Simulation summary

We ran HSE06 on r2SCAN geometries on a Ga atom (bonded to 4 O; 3.17 Å from the defect) at an O vacancy holding one H (charge +1; as H on metal; the missing O was bonded to 2 In and 1 Zn; nearest metals In at 2.0 Å, In at 2.1 Å, Zn at 2.2 Å, Zn at 3.1 Å and Ga at 3.2 Å) in low-density a-InGaZnO4 (ρ = 5.24 g/cm³) (remark: such values missed their lab check; a learned potential made the glass) and found that its ⁷¹Ga NMR quadrupolar coupling parameter C_Q is 23.1 MHz.